formula, case, theory, remark, result
self-trapped holes (a peroxide at charge +2) in amorphous InGaZnO4 of low density (5.24 g/cm³), "on atoms within a few Å of an O site at the top of the valence band, originally bonded to Ga at 1.81 Å, Zn at 1.93 Å, Zn at 1.95 Å", r2SCAN, "a learned potential made the glass; not checked against measurements, and a related check on crystals missed; one site in one model; the holes would rather be in the valence band", transition level ε(0/+2) measured down from the CBM 1.78 eV; transition level ε(0/+2) measured from the VBM -0.43 eV
N on O's site in amorphous In-Ga-Zn oxide (In:Ga:Zn = 4:1:1), "at an O site originally bonded to Ga at 1.85 Å, Ga at 1.87 Å, In at 2.13 Å", DD-PBE0, "a learned potential made the glass; not checked against measurements, and a related check on crystals missed; one site in one model", transition level ε(-1/+1) measured down from the CBM 0.99 eV; transition level ε(-1/+1) measured from the VBM 1.87 eV